DFT results

lead tantalum oxide (PbTa7O19) in P2 by r²SCAN → modulus of rigidity (G) 52 GPa, modulus of elasticity in tension 143 GPa
potassium vanadium oxide (KV2O5) in P2_1/c by r²SCAN → modulus of rigidity (G) 12 GPa, modulus of elasticity in tension 33 GPa